First-principles data

NbReSSe<sub>3</sub> in #156
functional: PBE+D3(BJ)
density of states N(E) averaged over approximately E<sub>F</sub> ± 0.2 eV: 0.735 states/eV per atom
electron spin polarization in an energy window around E<sub>F</sub>: 7.50 %
maximum atom-resolved spin moment: 0.189 μB

Ta<sub>2</sub>Fe<sub>3</sub>Ga in #194
functional: PW91
density of states N(E) averaged over approximately E<sub>F</sub> ± 0.4 eV: 0.784 states/eV per atom
electron spin polarization in an energy window around E<sub>F</sub>: 23.63 %
maximum atom-resolved spin moment: 1.684 μB

delta-MoN in #186
functional: DFT-PBE
density of states N(E) averaged over approximately E<sub>F</sub> ± 0.4 eV: 0.410 states/eV per atom

RbYV<sub>2</sub>O<sub>6</sub> in #123
functional: PET-OMat-S (machine-learned potential)
remark: without LO-TO splitting
highest-frequency Γ mode without LO–TO splitting: 780 cm^-1

NiSi2 in I4/mmm
functional: DFT-PBE
formation energy: 0.0 eV atom⁻¹
expt.: NiSi2 (Fm-3m): formation enthalpy -87 kJ/mol

YPb<sub>3</sub> in #221, lattice fixed to that of CaPb<sub>3</sub>
functional: DFT-PBEsol
ρ × λ (directional average): 10.27 10⁻¹⁶ Ω m²

Ni2WSb in Fm-3m
functional: DFT-PBE
lowest zone-centre optic mode frequency (negative when imaginary): 108.4 cm^-1

MnZnS<sub>2</sub> in #8, ε<sub>biax</sub> = +1.5% in the (010) plane
functional: mBJ
magnetic moment per atom: 0.0 Bohr magnetons per atom

antiperovskite La<sub>3</sub>AlC, ε<sub>biax</sub> = +1.5% in the (001) plane
functional: PBE+D3(BJ)
average volume per atom: 28 A^3/atom

HfZrO<sub>4</sub> in #115, +2% [100] uniaxial strain
functional: DFT-PBE
elastic strain energy: 2.851 meV/atom
uniaxial stress σ (positive in tension): 4.061 GPa

fluorite-type PtAl<sub>2</sub>, ε<sub>biax</sub> = +2% in the (001) plane
functional: RPBE
remark: without LO-TO splitting
highest-frequency Γ mode without LO–TO splitting: 299 cm^-1

CuSnO<sub>3</sub> in #12
functional: DFT-PBEsol
average volume per atom: 12 A^3/atom